First-principles data

formula, space group, case, functional, remark, surface energy [J/m2], experiment
MgCd₂O₃, "P3̄m1, No. 164", "(101̄0) surface, film 8.4 angstroms in thickness", DFT (LDA), doubtful: it includes the strain energy of another functional's geometry, 1.98, -
L11 NiCu, -, "(112̄0) surface, film 8.6 angstroms in thickness", PET-OMat-S (machine-learned potential), -, 2.14, -
ScP, "P6₃/mmc, No. 194", "(112̄0) surface, film 3.7 angstroms in thickness", DFT (r2SCAN), doubtful: it includes the strain energy of another functional's geometry, 1.19, -
beta-Si3N4, P63/m, "(0001) surface, 4.4 Å film", optB88-vdW, doubtful: it includes the strain energy of another functional's geometry, 3.20, "Si3N4 (phase not stated): mean surface energy = 1.8 J/m² (powder, clean, not oxidised)"